Compound & Space group & Case & Method & Remark & Result & experiment \\
\hline
ordered Si$_{0.5}$Ge$_{0.5}$ & #8 & strained +1.5% in shear between [010] and [001] & DFT-PBE & - & calculated lowest direct bandgap 0.887 eV & - \\
Hf$_3$Ta$_2$WN$_6$ & #174 & uniaxially strained by +1.2% along [1$\bar{1}$00] & MACE-MPA-0 (machine-learned potential) & - & ΔE vs. the undeformed cell 0.887 meV/atom; uniaxial stress (tension positive) 2.031 GPa & - \\
ordered Ta$_{0.25}$Nb$_{0.75}$As$_{0.5}$P$_{0.5}$ & #8 & - & DFT-PBEsol & - & shortest Nb–neighbor distance in the first coordination shell 2.528 Å; distance from niobium to the furthest atom in its first coordination sphere 2.591 Å & - \\
CuSnO$_2$ & - & free-standing 2D crystal, biaxial strain ε$_∥$ = +1.5% & DFT-r2SCAN & doubtful & work function Φ 5.21 eV & - \\
rutile ZnF2 & P42/mnm & +1.6% uniaxial strain along [100], other dimensions held & DFT-PBEsol & without LO-TO splitting & highest Γ-point phonon frequency 493 cm^-1 & unstrained ZnF2 (rutile, P42/mnm): highest zone-centre phonon = 522 cm⁻¹ (single crystal, B2g mode) \\
Sn$_8$SiC & #44 & - & r2SCAN+rVV10 & - & density of electronic states g(E) within roughly 0.2 eV on either side of the Fermi level 0.201 states/eV per atom & - \\
ZrSn$_2$SiO$_8$ & #156 & - & rigid-ion Morse (force field) & - & min. optical phonon freq. at Γ (imag. as negative) -136.4 cm^-1 & - \\
rock-salt iron(II) oxide & - & initial space group R$\bar{3}$m & MACE-MPA-0 (machine-learned potential) & - & energy relative to the rock-salt phase 0.00 meV/atom & - \\
Cd5HgS3Te3 & P3m1 & - & PET-MAD-S 1.6 (machine-learned potential) & - & elastic constant C$_{44}$ 8.10 GPa; Poisson's ratio ν$_H$ in the Hill approximation 0.377; v$_L$ (polycrystal) 3.276 km/s; transverse wave speed c$_T$ in a polycrystalline solid 1.455 km/s; θ$_D$^el 157.1 K & - \\
InTiAs$_2$ & #156 & - & DFT-PBE & - & density of electronic states g(E) within roughly 0.2 eV on either side of the Fermi level 0.697 states/eV per atom; mean carrier speed at the Fermi energy 1.830 10⁵ m/s; spin polarisation of the electronic states near the Fermi level 48.31 %; maximum local spin moment 0.598 μB & - \\
ordered SnS$_{0.5}$Te$_{0.5}$ & - & free-standing 2D crystal, biaxial strain ε$_∥$ = +1% & PET-OMat-S (machine-learned potential) & - & ΔE vs. the undeformed cell 1.996 meV/atom; mean in-plane 2D stress (positive = tensile) 0.640 N/m & - \\
SrPbTi2O6 & I4mm & - & DFT-PBEsol & - & calculated lowest direct bandgap 2.056 eV & - \\
Ga$_2$AlAs$_3$ & #156 & - & DFT-PBEsol & - & elastic constant C$_{33}$ 142.5 GPa; elastic constant C$_{44}$ 36.88 GPa & - \\
Mn$_2$Ta$_2$O$_7$ & #227 & - & HSEsol & not the ground state & maximum local spin moment 4.627 μB & - \\
Ba2SrTi3O9 & Cmmm & - & DFT-PBEsol & - & distance from oxygen to the furthest atom in its first coordination sphere 1.997 Å & - \\
In$_3$AlGa$_2$N$_6$ & #157 & uniaxially strained by -1.5% along [0001] & DFT-PBEsol & - & unit cell dimension a 5.805 Å; cell length c 5.399 Å; crystal density 6.270 g/cc; average distance from each atom to its closest neighbor 1.962 Å; shortest Ga–neighbor distance in the first coordination shell 1.914 Å; distance from gallium to the furthest atom in its first coordination sphere 2.033 Å & - \\